r²SCAN gives the C-F pair (interstitial C and F off-centre on a vacant Ru site) in Ru (space group P63/mmc) (96-site supercell, 2.36 Å apart, sharing no host neighbours, C beside 5 Ru, F beside 3 Ru) a change in total relaxation volume on association of the two defects of -1.6 Å3, a maximum displacement d_max of the host atoms of 0.10 Å, a Bader charge on C of -0.70 e, a closest C-Ru contact of 1.97 Å, a Bader charge on F of -0.67 e and a closest F-Ru contact of 2.07 Å.
r²SCAN predicts that the V-N pair (V on Cu's site and interstitial N) in Cu (space group Fm-3m) (108-site supercell, 1.76 Å apart, sharing 4 host neighbours, N beside 5 Cu) has a change in total relaxation volume on association of the two defects of -1.1 Å3, a maximum displacement d_max of the host atoms of 0.16 Å, a Bader charge on V of 1.20 e, a closest V-Cu contact of 2.53 Å, a V off-site displacement of 0.08 Å and a Bader charge on N of -1.27 e.